{"compound": "N2H4* → 2 NH2* on Br-precovered Mo(110) (6.2 Br/nm²)", "system": "in-plane cell area 1.12 nm²", "method": "rev-vdW-DF2", "remark": "this method missed its lab check on clean surfaces' barriers; any barrier to entering the layer is left out", "E_TS relative to the gas-phase reactant [eV]": -0.97}
{"compound": "reaction Ru(tmm)(CO)3* → Ru(CH2C(CH)CH2)(CO)3* + H* on Ru(0001) precovered with 10.1 O per nm²", "system": "1.59 nm² cell, tmm: trimethylenemethane", "method": "RPBE//rev-vdW-DF2", "E_TS relative to the gas-phase reactant [eV]": 2.27, "E_TS(covered) − E_TS(clean), both relative to the gas phase [eV]": 2.75}